Calculated properties

Task: estimate the DFT-PBEsol result for the band of the antisymmetric Si-H stretch of SiH3 bonded to Ge (2 modes per cell) at the reacting site after the step SiH4(g) → SiH3* + H* (at the two atoms of one dimer (bare Ge and bare Ge)) on Si (001) (2×1 phase, H-capped elsewhere) (2.4 nm² cell) (remark: the product may have lower forms).
Answer: mean length of the stretching bonds 1.499 Å

Task: estimate the rev-vdW-DF2 result for the band of the symmetric Si-H stretch of SiH3 bonded to Ge (2 modes per cell) at the reacting site after the step Si2H6(g) → SiH3* + SiH3* (at the two atoms of one dimer (bare Ge and bare Ge)) on Ge (001) (2×1 phase, H-capped elsewhere) (2.6 nm² cell) (remark: the product may have lower forms).
Answer: mean length of the stretching bonds 1.496 Å

Q: What does rev-vdW-DF2 give for the band of the Hf-F stretch of F bonded to three Hf (mixed with the skeletal bend at Hf bonded to five F and four O; skeletal bend at Hf bonded to four F and three O; 5 modes per cell) on fluorinated monoclinic HfO2(-111), with 18.3 F per nm² (1.3 nm² cell)?
A: The mean length of the stretching bonds is 2.211 Å.

Task: estimate the DFT-PBEsol result for the band of the O-H stretch of OH bonded to three Zn (6 modes per cell) on ZnO(0001) (wurtzite, hydroxylated, bridging OH 5.6/nm²) (1.1 nm² cell) (remark: the slab has an unscreened polarization field).
Answer: mean length of the stretching bonds 0.972 Å